Zr6MnIn2 (space group P-62m) was studied in PET-OMat-S (machine-learned potential), where its atomic volume equals 21.7 Å³/atom.
Within HSE, NaNbRhIn (space group No. 216) is found to have an atomic volume of 16.9 Å³/atom.
Tl2Cu2SnSe4 (space group No. 42) was studied in HSE, where its atomic volume equals 25.4 Å³/atom.
Within PET-OMAD-S (machine-learned potential), Ga3AlN3As (space group Pm) is found to have an atomic volume of 13.5 Å³/atom.
Within r²SCAN, PdNi2P (space group Cmcm) is found to have an atomic volume of 11.8 Å³/atom.
spinel ZnCr2Se4 was studied in DFT-LDA, where its atomic volume equals 19.5 Å³/atom.
Within GGA-PBEsol, Zr2Ta2Rh (space group No. 139) is found to have an atomic volume of 18.2 Å³/atom.
Within GGA-PBEsol, ordered Mg0.25Cd0.75S0.75Se0.25 (space group No. 156) is found to have an atomic volume of 25.0 Å³/atom.
HfZrCoNi (space group No. 38) was studied in r²SCAN, where its atomic volume equals 16.0 Å³/atom.
Within PET-OMAD-S (machine-learned potential), Sr2AlGeAs (space group No. 11) is found to have an atomic volume of 28.7 Å³/atom.
Pt2AuZn6 (space group C2/m) was studied in PET-MAD-S 1.6 (machine-learned potential), where its atomic volume equals 14.5 Å³/atom.
Within GGA-PBEsol, MoWPt4Ni3 (space group No. 8) is found to have an atomic volume of 13.5 Å³/atom.
MgPb3S2Se2 (space group No. 160) was studied in GGA-PBEsol, where its atomic volume equals 25.0 Å³/atom.
Cu2ZnO4 (space group Fd-3m) was studied in r²SCAN, where its atomic volume equals 10.1 Å³/atom.
YAgSTe (space group No. 12) was studied in MACE-MPA-0 (machine-learned potential), where its atomic volume equals 26.2 Å³/atom.
Ca2MgTl4Al2 (space group No. 12) was studied in GGA-PBEsol, where its atomic volume equals 24.7 Å³/atom.